RuScK2O6 in Amm2 (same cell size and shape as K2TiRuO6) was studied in DFT-PBEsol, where its density of states within about 0.2 eV of the Fermi energy equals 0.530 states/eV per atom, its spin polarization ratio near the Fermi energy equals -12.29 % and its maximum local spin moment equals 0.104 μ_B.
GaRhCuTi in I-4m2 (same cell size and shape as TiIrRhGa) was studied in SOGGA, where its density of states within about 0.2 eV of the Fermi energy equals 0.981 states/eV per atom and its avg. Fermi velocity v_F equals 1.701 10⁵ m/s.
Al2RuTi in P-6m2 was studied in DFT-r2SCAN, where its density of states within about 0.2 eV of the Fermi energy equals 0.531 states/eV per atom, its avg. Fermi velocity v_F equals 3.564 10⁵ m/s, its G_H equals 91.15 GPa, its E_VRH equals 227.2 GPa, its C11 equals 241.2 GPa and its C12 equals 91.42 GPa.
SnScO2 in R-3m (same cell size and shape as InSnO2) was studied in HISS+SOC, where its density of states within about 0.2 eV of the Fermi energy equals 0.106 states/eV per atom.